Substitutional fluorine on the oxygen site adjacent to substitutional fluorine on the oxygen site in HfZrO₄ (hafnium zirconate) in Pc (polar orthorhombic phase, Hf and Zr in alternate (001) planes, charge -1, spin 1/2, on the O site with 1 Hf and 2 Zr at a mean 2.11 Å and the O site with 1 Hf and 2 Zr at a mean 2.11 Å, about C1 symmetry, nucleus: F with 1 Hf at 2.11 Å and 2 Zr at 2.14 to 2.32 Å, part of the defect, 2.32 Å from the atom with the most spin) was studied in r2SCAN on HSE06 geometries (remark: this charge is never the stable one; in a test radical the isotropic part was over 25% off the all-electron value), where its isotropic ¹⁹F hyperfine coupling a equals 56.8 MHz and its axial ¹⁹F hyperfine coupling b (A∥ = a + 2b) equals 24.2 MHz.
Substitutional fluorine on the carbon site adjacent to substitutional germanium on the silicon site in 4H-carborundum (4H polytype, charge 0, spin 1/2, on the hexagonal site of Si and the quasi-cubic site of C, about C1 symmetry, nucleus: F with 1 Si at 1.65 Å, part of the defect, 2.27 Å from the atom with the most spin) was studied in DD-PBE0 on HSE06 geometries, where its isotropic ¹⁹F hyperfine coupling a equals 146 MHz, its axial ¹⁹F hyperfine coupling b (A∥ = a + 2b) equals 14.6 MHz and its net spin on the atom (in its Voronoi cell) equals 0.017 electrons.